Computed values

1. amorphous Hf2Si2O5N2, reaction Si-O + HCl → Si-Cl + H-O of one molecule with one Si-O bond, at one 1.61 Å bond picked for a low transition state, with the attacked Si bonded to 3 O and 1 N, and the leaving O to 2 Si at an angle of 176° to the bond, with the molecule beside it, before it reacts: r²SCAN+rVV10 (remark: a learned potential made the glass) atoms-in-molecules (AIM) charge on the Si undergoing attack 3.22 e, leaving O Bader charge -1.64 e, q_Bader(Cl of the molecule) -0.36 e, Bader charge on the transferred H atom 0.37 e
2. m-HfO₂, complex formed by a Si-on-Hf substitution and a Si-on-Hf substitution, spin-polarized, total moment 0 μB at charge state 0 and 1 μB at charge state -1: DD-r²SCAN + one-dimensional multiphonon theory with HSE06 coupling (remark: one charge is never the lowest (negative U); one vibration describes it poorly; from an extrapolated curve; such values missed their lab check badly, and real capture can be far faster) direct MPE electron capture cross section at 300 K (initial charge 0) 1.4e-21 cm²
3. gallium silicate model compound Si(OH)₃-OGa(OH)₂(H₂O) undergoing Si–O cleavage by HF in aqueous medium, microsolvated by 3 extra waters, 1 mol/L etchant, associative route: ωB97M-V/C-PCM//B3LYP-D4 (remark: this method missed its lab check; includes the metal's uptake of water; the metal may hold too few waters; forms with a further bridge, which can be much lower, were left out) G_rel of the product complex (25 °C, reference: infinitely separated reactants) -14.7 kJ mol⁻¹
4. B_Ge at a Ge dangling-bond site backed by three Ge atoms near the Ge(001)/GeO₂ interface, at a depth of 0.8 Å in the Ge from interface 1: HISS (remark: one site in one model; shallow levels aren't counted) equilibrium charge state at EF = E_VBM of Ge 0.00 e, stable charge state with the Fermi level at the conduction band minimum of Ge -1 e
5. β-SiC, complex formed by a B-on-C substitution and a B-on-Si substitution, 3C polytype, charge +1, spin 1/2, about Cs symmetry, nucleus: C with 4 Si at 1.88 to 1.90 Å, 3.09 Å from the atom with the most spin, mean of 2 alike: r²SCAN on HSE06 geometries (remark: probably depends on the cell's size; in a test radical the isotropic part was over 25% off the all-electron value) ¹³C isotropic hyperfine parameter a_iso 12.6 MHz, anisotropic ¹³C HFC A_aniso (A∥ = A_iso + 2A_aniso) 7.25 MHz
6. zinc-blende GaAs, complex formed by a Si-on-As substitution and an As-site vacancy, charge -1, spin 1/2, about C1 symmetry, nucleus: Ga with 3 As at 2.50 to 2.62 Å and 1 Ga at 2.90 Å, 3.58 Å from the atom with the most spin: HSE06 hybrid DFT (remark: this charge is never the stable one; rough, as it's sensitive to the k-mesh; the isotropic part lacks core polarization) A_iso(⁶⁹Ga) 230 MHz, Ga-69 dipolar hyperfine constant A_dip (A∥ = A_iso + 2A_dip) 8.07 MHz
7. monoclinic InGaZnO₄ (P2/m, monoclinic), complex formed by a Hf-on-In substitution and a W-on-In substitution, ordered cation arrangement, In site with 6 O at 2.19 Å average plus In site with 6 O at 2.19 Å average, magnetization 1 μB in charge state +3, 2 μB in charge state +2, metastable geometry in charge state +2: HISS (remark: the pair isn't bound at some charges; this method missed its lab check) triple donor level (+3/+2) above Ev 2.94 eV, triple donor level (+3/+2) below Ec 1.10 eV
8. α-quartz SiO₂(0001) with 9.7 geminal silanols per nm², after adding 2.8 HCl per nm², one impact of a neutral 25 eV Ar atom, incident along the normal, on a line that passes 1.88 Å from Cl 2.1 Å above the top and 0.48 Å from H 0.6 Å above the top, slab at 0 K, at the moment of the greatest force on the projectile: r²SCAN+rVV10 on r²SCAN geometries (remark: not checked against measurements; one trajectory, not a mean) relative potential energy (reference: substrate at rest, projectile far from the surface) 7.58 eV
9. Ar at the coincidence heterointerface formed by Ta-terminated trigonal Ta₂N(0001) and Cu(111), A = 0.72 nm² per solute, coincidence lattice of 13:9 surface meshes, azimuthal rotation 13.9°, Ta₂N strained by -1.2% and -1.2%: r2SCAN meta-GGA (remark: this method missed its lab check; an idealized interface, with no sites tried inside the Ta2N; the conductor would break within itself first) change in ideal work of separation per segregant atom, Rice-Wang thermodynamic model, segregant on the Ta₂N fracture surface (negative if embrittling) -5.69 eV, solute effect on work of separation, ΔW_sep per unit area, solute on the Ta₂N cleavage surface -1.27 J/m^2
10. amorphous gallium zinc oxide with an atomic Ga:Zn ratio of 2:1, Ga atom (bonded to 4 O; 3.96 Å from the defect) at an O vacancy with one H 3.4 Å away (charge +1; as H on metal; the missing O was bonded to 2 Ga and 1 Zn; the metals nearest to the vacant site are Ga at 1.7 Å, Ga at 2.0 Å, Zn at 2.1 Å, Ga at 3.3 Å and Zn at 3.4 Å): HSE06 on r²SCAN geometries (remark: such values missed their lab check; a learned potential made the glass) ⁷¹Ga QCC (C_Q) 17.9 MHz
11. Si₃N₄(0001) (β phase, clean surface), band of the antisymmetric Si-N stretch of N bonded to three Si (mixed with the skeletal bend at Si bonded to three C and N; the higher in wavenumber of 2 such; one mode per cell) at the reacting site after the step SiMe3(NMe2) → SiMe3* + NMe2*, A_cell = 1.5 nm²: r²SCAN+rVV10 (remark: the product may have lower forms) mean length of the bonds involved in the stretch 1.749 Å, axial component of the bond's Cartesian interatomic force constant 14.8 eV/Å², participation of the named motion in the band 57 %
12. Al-doped wurtzite CdSe (P6₃mc) with 6.25% of the Cd sites replaced by Al (1.1×10²¹ cm⁻³), ordered neutral dopants, r2SCAN+rVV10 lattice parameters of the pristine host, spin-orbit coupling neglected: LAK on r²SCAN geometries (remark: the same calculation in HSE06 missed its lab check; the Fermi level is uncertain) Fermi level position with respect to the valence band edge (EF − Ev) 2.777 eV, optical band gap widening 1.390 eV
13. the reaction Al(Cp)* → Al* + (Cp)* on Al-terminated D023-ZrAl3(110): harmonic transition-state theory on optB88-vdW//rev-vdW-DF2 (remark: the same calculation in rev-vdW-DF2 missed its lab check on barriers) lg(k_fwd/s⁻¹) at 200 °C 6.6, lg(k_fwd/s⁻¹) at 300 °C 7.6, lg(k_fwd/s⁻¹) at 400 °C 8.4, log10 of the reverse reaction rate per site in s⁻¹ at unit coverages and 300 °C 6.8, base-10 logarithm of the reactive sticking coefficient at 300 °C 0.0
14. O vacancy in the near-interface region of Al-doped HfO₂/SiO₂ on Si(001), 0.8 Å into the amorphous SiO2 from interface 2, the first interface of SiO2 with HfO2, total charge 0, reaction: Si-Si + a free H atom → Si• + H-Si, or a bridge of H: RPBE (remark: one path at one site in one model; may include a change elsewhere in the stack; not checked against measurements) TS energy vs. the neutral site alone plus a free H atom 0.31 eV, relative energy of the final state, neutral site plus free H atom as reference -0.49 eV
15. amorphous gallium zinc oxide with an atomic Ga:Zn ratio of 1:5, O atom (bonded to 4 Zn; 2.56 Å from the defect) at an O vacancy holding two H (charge 0; as two H on metals; the missing O was bonded to 1 Ga and 3 Zn; nearest metals Ga at 1.6 Å, Zn at 2.1 Å, Zn at 2.2 Å, Zn at 3.0 Å and Zn at 3.5 Å): LAK on r²SCAN geometries (remark: such values missed their lab check; a learned potential made the glass; includes a lasting rearrangement of the glass) ¹⁷O quadrupolar coupling constant C_Q -2.07 MHz
16. TiSi2 (Fddd), free-standing 1.24 nm thick (111) film, with a the shortest axis and c the longest, 20 atomic layers, both faces Si-terminated and cut 0.28 Å above the next Si layer, with 4.4 F atoms/nm² adsorbed in an ordered layer on the top face, 300 K, current along [1-10]: r2SCAN meta-GGA (remark: not checked against measurements; for the clean film: partly reconstructed from the ideal cut) ballistic conductance ratio G/G_clean (same crystallographic direction) 0.913